Calculated properties

compound & symmetry & case & method & remark & result \\
\hline
SiH3(NiPr2) on fluorinated anatase TiO2(101) (5.2 terminal and 5.2 bridging F per nm²) & - & 0.86 intact molecules per nm² & rev-vdW-DF2//r²SCAN+rVV10 & not checked against measurements; the gap nearly closes, so it's sensitive to the cell and method & E_ads (negative for stable adsorption) -0.80 eV \\
an extra K atom in amorphous SnO2 & - & charge +1, Fermi level at mid-gap, mean over cells' lowest sites & HSE06 on r²SCAN geometries & not checked against measurements; a learned potential made the glass & dissolution energy with respect to a free K atom -3.78 eV \\
orthorhombic RhSi & Pnma & Zn solute, rich limits from the elemental reference phases or the onset of spontaneous vacancy formation, neglecting secondary compound phases & PBEsol on r²SCAN geometries & the same calculation in r2SCAN missed its lab check & equilibrium activation energy Q for diffusion via Si vacancies in the Rh-rich limit, measured from its lowest-energy site 2.18 eV; Si-rich equilibrium activation enthalpy of diffusion via V_Si, with its most stable site as the zero of energy 5.17 eV \\
surface obtained by adding 1.6 HF units per nm² to clean Ge(100) with p(2×2) dimer buckling & - & recoil ejection of GeF from the surface, GeF group with 3 Ge–Ge bonds to the solid and its Ge at 1.68 Å below the outermost atom, launched as a whole with 6.676 eV along the outward normal, 1.28 nm² surface cell, T = 0 K, single trajectory & r²SCAN molecular dynamics & - & normal kinetic energy of GeF at 145.3 fs 1.11 eV; normal kinetic energy of GeF at 179.8 fs 0.84 eV; normal kinetic energy of GeF at 220.3 fs 0.68 eV \\
gaseous CHF2CHF & - & name: 1,2,2-trifluoroethyl radical & binary-encounter-Bethe (BEB) theory on G0W0 levels//ωB97X-D3(BJ) & not checked against measurements & σ_ion (total, electron impact, 70 eV) 7.14 Å²; σ_ion (total, electron impact, 100 eV) 7.57 Å²; σ_ion (total, electron impact, 200 eV) 6.82 Å²; σ_ion (total, electron impact, 500 eV) 4.44 Å²; σ_ion (total, electron impact, 1000 eV) 2.81 Å² \\
HfZrO4 & Pc & Y at the Zr position next to La at the Zr position, ordered phase of the alloy, minimum-energy defect configuration at each q & DD-r²SCAN & not checked against measurements & lowest eigenvalue of the elastic dipole tensor in charge state 0 (positive for lattice expansion) 14.6 eV; median of the three elastic dipole tensor eigenvalues for the defect with charge 0 (positive when the crystal tends to expand) 31.3 eV; elastic dipole tensor, max. principal value (q = 0, > 0 for expansion) 38.3 eV \\
single CuInP2S6-type layer of CuYP2Se6 & - & polar-start relaxation, P pointing up & r2SCAN meta-GGA & not checked against measurements; another form is lower than the polar one & calculated electronic band gap 1.77 eV \\
the gas-phase insertion RhH(CO)4 + GeH2 → Rh(GeH3)(CO)4 & - & - & transition-state theory with Eckart tunneling on ωB97M-V//ωB97X-D3(BJ) & this method missed its lab check on rates; a lower saddle may exist; overstated, as the saddle lies below the reactants; may be far slower at low pressure & common logarithm of the limiting high-pressure reaction probability per collision at 100 °C -2.3; common logarithm of the limiting high-pressure reaction probability per collision at 200 °C -2.7; common logarithm of the limiting high-pressure reaction probability per collision at 300 °C -3.0; common logarithm of the limiting high-pressure reaction probability per collision at 400 °C -3.1 \\
(110) surface of molybdenum, initially bare, with 3.6 fluorine atoms added per square nanometer & - & recoil ejection of MoF from the surface, kick along the outward normal to the group MoF as a whole with ligands that it shared with its neighbours, which has 10 Mo-Mo and 2 F-Mo bonds to the surface and whose Mo lies 1.43 Å below the highest atom, 0.84 nm² cell at 0 K & r²SCAN molecular dynamics & not checked against measurements & residual outward E_trans of escaped MoF (est., E_recoil = 9.093 eV) 0.08 eV; residual outward E_trans of escaped MoF (est., E_recoil = 12.73 eV) 3.86 eV \\
NiSi & Pnma & Cd migration by the vacancy mechanism, on Si's site, paired with a vacancy of Si, axes b < a < c & PBEsol on r²SCAN geometries & not checked against measurements & E_b(solute–vacancy), with E_b > 0 for attraction 0.03 eV \\
substitutional Si at the Ni site 1.4 Å below the Al-terminated NiAl(100) surface & - & - & rev-vdW-DF2 & this method missed its lab check on pure metals; the clean slab may be magnetic; metastable, as the impurity lies over 1 eV lower away from the site & E_f(Si_Ni) vs. solid Si and FM bulk Ni 1.91 eV \\
amorphous indium gallium zinc oxide with an atomic ratio of In:Ga:Zn = 3:2:1 & - & Zn atom (bonded to 4 O; 2.45 Å from the defect) at interstitial H (charge -1; as a hydroxyl; nearest metals In at 2.4 Å, Zn at 2.4 Å, In at 2.5 Å, Ga at 2.6 Å and In at 3.1 Å) & r2SCAN meta-GGA & not checked against measurements; a learned potential made the glass; metals trap two of the electrons, and in HSE06 such forms are almost never as stable as charge +1; without the cell's charged background, about 0.2 eV higher per unit of positive charge; with the core hole its sign may differ & initial-state chemical shift of the Zn 1s binding energy from its mean in the defect-free film 0.17 eV; Zn 1s binding energy shift in the initial-state approximation, relative to the same atom without the defect 0.49 eV \\
H3PO4-assisted hydrolysis of the Ge-H bond in Ge(GeH3)3-H, a Ge cluster model, in water & - & explicit solvation by 3 extra waters, 1 molar etchant, direct channel, not via an adduct & ωB97M-V/C-PCM//B3LYP-D4 & this method missed its lab check; ωB97M-V's barriers for Ge and SiGe are far above those from measured etch rates & Gibbs free energy barrier at 25 °C (largest rise from the reactants or any preceding minimum) 174.3 kJ/mol; per-bond log10 TST rate (rate in s⁻¹) for 1 M etchant at T = 25 °C -17.7 \\
intermediate formed when Ir(CH3)F5 undergoes gas-phase ligand exchange with Al(CH3)3 to yield Ir(CH3)2F4 and Al(CH3)2F & - & S = 3/2, reacting bonds limited to Ir-F (old) and Al-F (new) & ωB97X-D3(BJ) & - & Ir-F bond length (bond that breaks during the reaction) 2.23 Å; iridium-fluorine bond order from Mayer analysis for the bond that the reaction breaks 0.19; Al-C bond length (bond that breaks during the reaction) 4.58 Å; aluminum-carbon bond order from Mayer analysis for the bond that the reaction breaks 0.00; r_Ir–C (bond formed during the reaction) 4.17 Å; Mayer bond order for the iridium–carbon bond established in the course of the reaction 0.02 \\
alpha-Al2O3 & - & Y at the Al position next to Hf at the Al position, charge 0, spin 1/2, about C3 symmetry, nucleus: Y with 6 O at 2.09 to 2.28 Å, part of the defect, 2.82 Å from the atom with the most spin & HSE06 hybrid DFT & hardly checked against measurements for such a metal; the orbital term is left out, and may be large; the isotropic part lacks core polarization & ⁸⁹Y hyperfine A-tensor eigenvalue of smallest magnitude -12.9 MHz; ⁸⁹Y principal hyperfine coupling constant (intermediate in magnitude) -12.9 MHz; ⁸⁹Y principal hyperfine coupling constant (largest in magnitude) -16.3 MHz \\
a single S adatom on monolayer WSe2 & - & - & r²SCAN+rVV10 & not checked against measurements & ΔE_ads from the free atom (negative = exothermic) -1.625 eV \\
F⁻-induced Si–N bond scission in Si(NH2)3-NH2 (a cluster representing silicon nitride) in water & - & A-type (associative) path, +1 explicit H2O, 1 M etchant & ωB97M-V/SMD//B3LYP-D4 & this method missed its lab check; with so few waters the barrier may be far off; ωB97M-V's Si-N barriers are far below those from measured etch rates & Gibbs free energy barrier at 25 °C (largest rise from the reactants or any preceding minimum) 54.5 kJ/mol; per-bond log10 TST rate (rate in s⁻¹) for 1 M etchant at T = 25 °C 3.2; log k_2 (Eyring, per bond, k_2 in M⁻¹ s⁻¹, 25 °C, infinite dilution) 3.2 \\
diffusion of the pair of substitutional C and a vacancy on N sites in bulk rock-salt TiN & - & - & DFT (PBEsol) & not checked against measurements & migration energy barrier 4.42 eV \\
complex of added H and an O dangling bond (two Hf nearest neighbors) in the vicinity of the a-HfO2/single-layer WS2 interface & - & depth in a-HfO2 = 1.2 Å, relative to interface 2 & HISS & one site in one model; the defect moves or rebonds away from this site; a lower structure may be missing; not checked against measurements & energy to remove the bound H as a free atom, with E_F at the VBM of monolayer WS2 4.65 eV \\
cubic RuTi & Pm-3m & oxygen trapped by the ruthenium vacancy & RPBE on rescaled r²SCAN geometries & not checked against measurements & log₁₀ c_v for 50% O trapping at 100 °C (c_v in vacancies per host atom) -32.6; log₁₀ c_v for 50% O trapping at 400 °C (c_v in vacancies per host atom) -18.2; log₁₀ c_v for 50% O trapping at 800 °C (c_v in vacancies per host atom) -11.6 \\
cubic AuAl2 & Fm-3m & sulfur trapped by the gold vacancy, S in 8-fold Al coordination & r2SCAN meta-GGA & rough, from a coarse k-mesh & defect relaxation volume -1.0 Å3 \\
HfSiO4 & I41/amd & Be on Si's site & HSE06 hybrid DFT & this charge state isn't settled & nearest-neighbour Be–O distance, charge state +2 1.43 Å; beryllium displacement from the lattice site in the +2 charge state 0.43 Å; nearest-neighbour Be–O distance, charge state +1 1.46 Å; beryllium displacement from the lattice site in the +1 charge state 0.44 Å; nearest-neighbour Be–O distance, charge state 0 1.57 Å; beryllium displacement from the lattice site in the 0 charge state 0.19 Å \\
the gas-phase abstraction Pt(acac)2 + CH3 → Pt(CH3C(O)CHC(CH2)O)(acac) + CH4 & - & acac: acetylacetonate & transition-state theory with Eckart tunneling on ωB97M-V//ωB97X-D3(BJ) & not checked against measurements & common logarithm of the high-pressure limiting rate coefficient in cm³ molecule⁻¹ s⁻¹ at 100 °C -17.6; common logarithm of the high-pressure limiting rate coefficient in cm³ molecule⁻¹ s⁻¹ at 200 °C -16.6; common logarithm of the high-pressure limiting rate coefficient in cm³ molecule⁻¹ s⁻¹ at 300 °C -16.0; common logarithm of the high-pressure limiting rate coefficient in cm³ molecule⁻¹ s⁻¹ at 400 °C -15.4 \\
the gas-phase dissociation Cr(CO)4(NH3)⁺ → Cr(CO)4⁺ + NH3 & - & - & ωB97M-V//ωB97X-D3(BJ) & not checked against measurements; far from the other functionals; the double hybrid and the other functionals disagree; a ground state's spin is unsure & energy change on dissociation at 0 K 1.13 eV \\